Calculated properties

| crystal | symmetry | method | E_f [eV/atom] | measured |
|---|---|---|---|---|
| Ba2NiTaO6 | #225 | r2SCAN+U | -2.76 | - |
| KMgCl3 | Pm-3m | r2SCAN0 | -2.23 | - |
| scheelite-type PbMoO4 | - | r2SCAN+U | -1.88 | formation enthalpy -1052.3 kJ/mol, or -1.8177 eV/atom (wulfenite, 298 K) |
| YIrB | #109 | r2SCAN | -0.74 | - |